Calculations on trigonal Sc₃SeI₄Br₃ [P3m1] with r²SCAN+rVV10 yield an average Bader volume of Sc of 10.9 Å^3, an average Bader volume of Se of 36.7 Å^3, an average Bader volume of I of 44.4 Å^3 and an average Bader volume of Br of 38.0 Å^3. Calculations on orthorhombic ScAgCaSe₃ [Cmcm] with r²SCAN shifted to the HSE06 gap yield a refractive index n (λ → ∞) of 2.77, an electronic dielectric constant of 7.70, a real part of the complex refractive index at 589 nm of 3.15, a static electronic birefringence of 0.055, an optical anisotropy Δn (589 nm) of 0.080 and a direct absorption onset at α = 1 μm⁻¹ of 1.97 eV.